We ran DFT (r2SCAN) on the point defect Cd_Zn in Zn2Cu2Ca3Sb4 [P-3m1, No. 164] (sublattice concentration 1/6) (remark: doubtful: the average over energy may be far from the value at the Fermi level itself, and can even change the other way) and found that its density of states within about 0.4 eV of the Fermi energy is 0.067 states/eV per atom.

When a (010)-oriented surface of Zn2BeS3 [Imm2, No. 44] (t_film = 11.0 Å) is calculated with DFT-PBEsol, the calculated energy band gap is 2.9 eV.

We ran DFT-PBEsol on ScPd6Pb2 [P-62m] and found that its E_f is -0.4 eV/atom.

When the point defect V_Cr^0 in HfCrCN [Cm, No. 8] (32-atom host supercell) is calculated with r2SCAN+rVV10 (remark: doubtful: the moment doesn't fit the electron count, so bands are partly filled on this k-mesh), the total spin magnetic moment of the cell is 2.51 μB and the largest local magnetic moment (spin contribution) is 2.373 μB.

We ran DFT (r2SCAN) on a neutral As-on-Mn antisite in ZnMnAsO [P4/nmm] (32-atom cell) and found that its average nearest-neighbor outward relaxation at the defect site is 0.045 angstrom and its maximum atomic displacement in the host lattice is 0.153 angstrom.

We ran SG4 on the point defect Ag_Rh (next to 8 Cu and 4 Rh) in Cu4Rh3 [I4/mmm, No. 139] (16.7% Ag substitution) and found that its density of states within about 0.4 eV of the Fermi energy is 0.794 states/eV per atom.

We ran HLE16 on SnCdAsSb [Cc, No. 9] and found that its calculated energy band gap is 0.0 eV.

When a (001) film of Rh3Zr2Hf (thickness ≈ 15 Å, indices referred to the ordered cell) is calculated with hybrid DFT (HSE06), the calculated energy band gap is 0.0 eV.